Simulation summary

We ran LAK on r²SCAN geometries on an O atom (bonded to 1 In, 1 Ga and 1 Zn; 1.53 Å from the defect) at interstitial H (charge +1; as a hydroxyl; nearest metals In at 2.4 Å, In at 2.6 Å, Zn at 2.8 Å, Zn at 2.8 Å and Ga at 2.8 Å) in amorphous InGaZnO4 (cooled at 270 K/ps) (remark: such values missed their lab check; a learned potential made the glass) and found that its ¹⁷O C_Q is 1.91 MHz.